* bilayer of GaSe-type Ga2SSe (S-Ga-Ga-Se from the bottom) midway between AbbA BaaB and AbbA CbbC stacking, sites lettered from the bottom, anions in capitals: r²SCAN+rVV10 (remark: not checked against measurements) energy difference from the AbbA BaaB stacking 14.28 meV per unit cell, interlayer distance between facing atomic planes 3.365 Å, potential step (top vacuum minus bottom vacuum) 430.8 mV